Calculated properties

Crystal & Symmetry & Case & Method & Remark & Result \\
\hline
HfO2/Si(001) interface with a nearby oxygen vacancy & - & 0.3 Å into the amorphous HfO2 from interface 1, the upper (001) face of Si against HfO2 & HSE06 & one site in one model; shallow levels aren't counted; the defect moves or rebonds away from this site; a nearby site is lower & charge state of lowest formation energy over the whole Si band gap 0.00 e \\
Ir(CO)2* → Ir(CO)* + CO* on Al/Ir-terminated IrAl(110) & - & - & harmonic transition-state theory on RPBE//rev-vdW-DF2 & an earlier saddle may be higher & log10 of the forward rate constant in s⁻¹ at 200 °C 4.8; log10 of the forward rate constant in s⁻¹ at 300 °C 6.1; log10 of the forward rate constant in s⁻¹ at 400 °C 7.0; log₁₀(k_−1/s⁻¹), reverse step, per site with θ = 1 for each reacting adsorbate, T = 300 °C 6.5 \\
shorted MIM capacitor with a wurtzite AlN(0001) dielectric and Pd(111) electrodes & - & 8 cation planes in the film, lattice mismatch taken up by straining the fcc palladium, sharp-interface monodomain model & PBEsol in Quantum ESPRESSO on r2SCAN+rVV10 geometries & the same calculation in HSE06 missed its lab check & conduction-band offset from the electrode Fermi level (P away from the interface) 3.08 eV; n-type SBH (polarization into the interface) 2.73 eV; hole Schottky barrier height with polarization pointing away from the interface 1.11 eV; hole barrier height for polarization directed toward the interface 1.47 eV \\
isolated neutral Mg–Mo atom pair & - & lowest electronic state found, head-on collision, vs. center-of-mass energy & scalar-relativistic LDA & not checked against measurements & distance of closest approach at 1000 eV 0.500 Å; distance of closest approach at 3000 eV 0.3293 Å \\
free-standing α-Al2O3(10-10) slab (corundum, R-3c) with 12 cation layers & - & 9 adsorbed H2O per face per 62 Å² surface unit cell, indices based on a 4.8 × 4.8 × 13.0 Å unit cell & r2SCAN on r2SCAN+rVV10 geometries & not checked against measurements & total energy minus the energies of α-phase bulk (corundum, R-3c) and isolated H2O at 0 K -124.2 meV per cation \\
gas-phase dissociative electron attachment e⁻ + GeCl2(OMe) → GeCl2 + OCH3⁻ & - & - & r2SCAN-D4//ωB97X-D3(BJ) & not checked against measurements & thermochemical threshold at 0 K 0.31 eV \\
alpha-quartz silica & P3_221, #154 & point defect Ir_{Si}, N↑ − N↓ equivalent to 0 μB at q = +1 and 1 μB at q = 0, higher-lying local minimum at q = 0 & r2SCAN & this method missed its lab check & ε(+/0) − Ev 1.82 eV; Ec − ε(+/0) 4.79 eV \\
electron-impact cracking of SiF3(OSiH3) gas to SiF2(OSiH3)⁺ + F + 2e⁻ & - & - & CCSD(T)//ωB97X-D3(BJ) & not checked against measurements & thermochemical threshold at 0 K 14.95 eV \\
SiClOCH(CH3)2* → SiOCH(CH3)2* + Cl* on the Si-terminated C54-TiSi2(111) surface & - & - & harmonic transition-state theory on rev-vdW-DF2 & this method missed its lab check on barriers & log10 of the forward rate constant in s⁻¹ at 200 °C 6.6; log10 of the forward rate constant in s⁻¹ at 300 °C 7.6; log10 of the forward rate constant in s⁻¹ at 400 °C 8.3; log₁₀(k_−1/s⁻¹), reverse step, per site with θ = 1 for each reacting adsorbate, T = 300 °C 10.1 \\
amorphous In-Ga-Zn oxide (In:Ga:Zn = 2:1:1) & - & O atom (of a hydroxyl; neighbours Ga at 1.95 Å (which has 4 O), Zn at 2.08 Å (4 O), Zn at 2.10 Å (5 O); H at 0.992 Å; 0.99 Å from the defect) at interstitial H (charge -1; as a hydroxyl; nearest metals Ga at 2.3 Å, Ga at 2.4 Å, Zn at 2.6 Å, Zn at 2.6 Å and Zn at 2.6 Å) & LAK on r2SCAN geometries & such values missed their lab check; a learned potential made the glass; it may ionize in a larger cell; metals trap two of the electrons, and in HSE06 such forms are almost never as stable as charge +1 & NQCC C_Q for ¹⁷O -4.67 MHz; asymmetry parameter η of the electric field gradient tensor 0.46 \\
amorphous InGaZnO4 & - & O atom (neighbours Ga at 1.85 Å (which has 4 O), In at 2.19 Å (6 O), In at 2.23 Å (6 O), In at 2.63 Å (6 O); 3.93 Å from the defect) at an O vacancy (charge +2; the missing O was bonded to 2 Ga and 1 Zn; nearest metals Ga at 2.3 Å, Zn at 2.4 Å, Ga at 2.4 Å, Ga at 3.1 Å and In at 3.5 Å), 1 eV broadening, energy scale calibrated to ZnO's measured peak & LAK with a full core hole on r2SCAN geometries & such values missed their lab check; a learned potential made the glass & O K-edge absorption onset at a cross section of 0.25 Mb 531.97 eV; O K-edge XAS centroid (528–548 eV) 538.30 eV; O K-edge NEXAFS peak position (1st of 3) 533.7 eV; energy position of oxygen K-edge XANES peak 2 of 3 538.0 eV; position of the 3rd of 3 oxygen K-edge X-ray absorption peaks 546.1 eV \\
bare Cu2O(111) & - & ordered monolayer of the sulfonic acid C10H5F17O3S (R-SO3H → RSO3* + H*, R = 1H,1H,2H,2H-perfluorodecyl, H* on a surface anion) & BEEF-vdW on rev-vdW-DF2 geometries & this kind of calculation missed its lab check; a non-stoichiometric surface may be more stable; at one density or more, includes a rearrangement of the surface & optimal packing density among 1.61, 2.15 and 3.23 (lowest energy per molecule) 3.23 molecules/nm² \\
indium zinc oxide (amorphous, 1 In per 1 Zn) & - & In atom (bonded to 6 O; 3.77 Å from the defect) at interstitial H (charge -1; as a hydroxyl; nearest metals In at 2.6 Å, In at 2.7 Å, In at 2.7 Å, Zn at 2.9 Å and Zn at 3.1 Å) & LAK on r2SCAN geometries & such values missed their lab check, which had only other elements; a learned potential made the glass; metals trap two of the electrons, and in HSE06 such forms are almost never as stable as charge +1; includes a lasting rearrangement of the glass & C_Q (e²qQ/h) of ¹¹⁵In -102 MHz \\
gas-phase reaction IrCl(CO)2 + H2 → IrH(CO)2 + HCl & - & - & r2SCAN-D4//PBE0-D3(BJ) & not checked against measurements; the saddle lies below the separated products; oxidative addition wasn't searched & ΔH^‡ at 298 K for one step, referenced to isolated reactants 48.1 kJ/mol \\
fcc Rh(111) substrate with a thin melt-and-quench SiOCH coating & - & layer with 55 atoms nm⁻², mean of 2 structures, cell cross-section 100 Å² & r2SCAN + Boltzmann transport & this method missed its lab check; a learned potential made the layer & surface diffuseness 1 − p (0 = fully specular) 0.872; surface-scattering contribution to the resistivity–thickness product per surface, thick-film limit 4.52 μΩ cm nm \\
gaseous TeI3⁻ & - & singlet, anion of: tellurium triiodide & ωB97X-D3(BJ) & - & Hirshfeld atomic charge of Te 0.05 e; least positive iodine partial atomic charge (Hirshfeld) -0.44 e; most positive iodine Hirshfeld atomic charge -0.16 e \\
reaction MoH(NH3)Cp2* → MoH(NH2)Cp2* + H* on Mo/N-terminated β-Mo2N(001) & - & - & RPBE//rev-vdW-DF2 & - & forward barrier Ea,fwd, referenced to the adsorbed reactant 0.94 eV \\
a-HfO2 (6.7 F/nm²) & - & surface Hf atom (bonded to 5 O and F, and to N of the adsorbate; 3.3 Å below the adsorbate-free surface's top heavy atom) beside intact adsorbed pyridine, at a coverage of 0.84/nm² & r2SCAN ΔSCF on r2SCAN+rVV10 geometries & its lab check passed, but had no case like this; one small patch, and a learned potential made the glass; the surface is metastable, as it has a lower form; its calibration, in a metal, may not carry over; less sure for a transition metal in a compound & Hf 4f7/2 binding energy (referenced to the vacuum level of the adsorbate-free surface, calibrated to one measured line) 22.56 eV \\
monoclinic (P21/c) ZrO2 with Be on 3.12% of the cation sites and compensating vacancies on 1.56% of the O sites & - & clamped to the polar phase's (111) plane at 0% biaxial strain, in its own lowest orientation, one quasi-random Zr31BeO63 cell & r2SCAN+rVV10 & the monoclinic phase is strongly distorted & average transverse effective charge Z*T of Be 2.00 e; average transverse effective charge Z*T of Zr 5.33 e; average transverse effective charge Z*T of O -2.65 e \\
NH2/NH-terminated amorphous Si3N4 (4.3 NH2/nm², 4.3 NH/nm²) & - & reaction C4H11O3Si* + H* → C4H10 + H2O3Si* at a full inhibitor layer of butyltrihydroxysilane (bound by Si(nBu)(OH)3 + NH2* → SiC4H11O3* + NH3; 3.4 per nm²), A = 1.16 nm² per cell & transition-state theory on rev-vdW-DF2//r2SCAN+rVV10 & r2SCAN+rVV10 missed its lab check on layers' densities and losses; its edge-sharing tetrahedra may be unusually reactive; one patch of a glass that a learned potential made; the slab has a lower form & Arrhenius activation energy of the forward reaction at 250 °C 2.94 eV; log10 of the forward reaction rate constant in s⁻¹, T = 250 °C -16.1; base-10 logarithm of the reverse rate coefficient in s⁻¹ at 250 °C -19.0 \\
adsorption structure of PH3 on bare, non-hydroxylated β-Ga2O3(010) & - & 0.73 intact molecules per nm² & r2SCAN+rVV10 & not checked against measurements; the surface is metastable, as it has a lower form & adsorption energy, defined as E(adsorbate/surface) − E(surface) − E(free adsorbate) -1.25 eV \\
bare TiN(100) & - & ordered monolayer of the carboxylic acid C13H26O2 (R-COOH → RCOO* + ½ H2, R = dodecyl), 3.2 molecules per nm², 2 per cell & optB88-vdW on rev-vdW-DF2 geometries & not checked against measurements & ΔE_rxn per molecule (vs uncoated surface + gas, negative if favourable) -3.69 eV \\
gaseous GeH2FCl⁺ & - & doublet, cation of: chlorofluorogermane & ωB97X-D3(BJ) & - & angle subtended at Ge by two H atoms 128 degrees \\
initially bare α-MoO3(010), after adsorbing 10.8 HF per nm² & - & reaction HF(g) → HF(surface, split or whole), 1.29 nm² cell & HSE06//r2SCAN+rVV10 & not checked against measurements; a rebuilt layer, which a real surface needn't reach; the slab may be too thin & integral reaction energy at this coverage, averaged from zero coverage -0.35 eV; coverage-averaged reaction energy, 7.0 nm⁻² → this coverage -0.27 eV \\
gaseous ZnEt(SMe) & - & name: ethyl(methanethiolato)zinc & binary-encounter-Bethe (BEB) theory on Hartree-Fock orbitals with an ωB97M-V threshold & not checked against measurements & peak value of the total electron ionisation cross-section Q_ion 15.2 Å²; electron ionization (EI) cross-section peak energy 70 eV \\
2×1-reconstructed (100) face of germanium with each row consisting of identically oriented OH–Ge–Ge–H dimers & - & band of the Ge-O stretch of O bonded to Ge and Hf (mixed with the Hf-O stretch of O bonded to Ge and Hf; the higher in wavenumber of 2 such; one mode per cell) at the reacting site after the step O-H* + Hf(NMe2)4 → O-Hf(NMe2)3* + HNMe2, in-plane cell area of 1.3 nm² & rev-vdW-DF2 & the product may have lower forms & average bond length for the stretching mode 1.786 Å \\
amorphous Ga-Zn oxide (Ga:Zn = 5:1) & - & Ga atom (neighbours O at 1.84, 1.86, 1.86 and 1.87 Å; nearest metal Zn at 2.82 Å; 5.17 Å from the defect) at an O vacancy holding one H (charge 0; as H on metal; the missing O was bonded to 3 Ga; nearest metals Ga at 1.7 Å, Ga at 2.2 Å, Ga at 2.4 Å, Ga at 3.1 Å and Zn at 3.5 Å) & r2SCAN & a learned potential made the glass; this form is never the stable one in HSE06 & l = 0 component of the spin population in the atom's PAW augmentation sphere 0.006 electrons; on-site p spin magnetisation within the PAW radius 0.004 electrons; l = 2 spin population in the atom's PAW augmentation sphere 0.001 electrons \\
O at the Cu/TiN coincidence phase boundary with (111) planes facing each other and N-terminated TiN & - & solute coverage 1 atom per 0.66 nm², 4:3 coincidence cell, 30° rotation, TiN strained -2.4% and -2.4% & RPBE & the same calculation in r2SCAN missed its lab check; an idealized interface, with no sites tried inside the TiN & effect of solute on work of separation, per solute atom, Rice-Wang (positive = cohesion-enhancing, negative = embrittling), TiN-side fracture surface carrying the solute -0.74 eV \\
a-In–Ga–Zn–O with cation ratio In:Ga:Zn = 3:2:1 & - & In atom (bonded to 5 O; 2.75 Å from the defect) at interstitial H (charge -1; as a hydroxyl; nearest metals Ga at 2.4 Å, Zn at 2.6 Å, In at 2.7 Å, Ga at 2.8 Å and In at 2.9 Å) & HSE06 on r2SCAN geometries & such values missed their lab check, which had only other elements; a learned potential made the glass; it may ionize in a larger cell; metals trap two of the electrons, and in HSE06 such forms are almost never as stable as charge +1 & C_Q (e²qQ/h) of ¹¹⁵In -154 MHz \\
amorphous InGaZn4O7 capped with amorphous Al2O3 & - & Zn atom (bonded to 5 O at 1.95 to 2.21 Å; 5.3 Å into the amorphous InGaZn4O7 from the interface) in a stack & PBEsol ΔSCF on HSE06 geometries & atoms' shifts narrowly missed their lab check; one small model of the interface & EB − ⟨EB⟩ for Zn 2p (average taken inside the amorphous InGaZn4O7) -0.12 eV; initial-state component of the zinc 2p chemical shift from the mean peak position inside the amorphous InGaZn4O7 -0.20 eV; Zn 2p binding-energy shift due to final-state effects (reference: average line inside the amorphous InGaZn4O7 film) 0.08 eV \\
InP(100)-(2×2), ending in P dimers with one H each & - & etch step *In + *PH + HF(g) + NH3(g) → *In-F + *PH-H + NH3(g) (HF splitting its H-F bond over In and PH, with NH3 as the proton's relay), surface area of 1.39 nm² per cell & ωB97M-V//r2SCAN+rVV10 & not checked against measurements & activation barrier relative to the adsorbed state 0.96 eV; ETS relative to the separated reactants -0.16 eV; transition-state energy relative to the adsorbed products 0.71 eV \\
amorphous In2O3 (a-In2O3) & - & In atom (bonded to 5 O; 3.24 Å from the defect) at interstitial H (charge +1; as a hydroxyl; nearest metals In at 2.7 Å, In at 2.8 Å, In at 3.1 Å, In at 3.2 Å and In at 3.2 Å) & HSE06 on r2SCAN geometries & such values missed their lab check, which had only other elements; a learned potential made the glass; includes a lasting rearrangement of the glass & C_Q (e²qQ/h) of ¹¹⁵In -175 MHz \\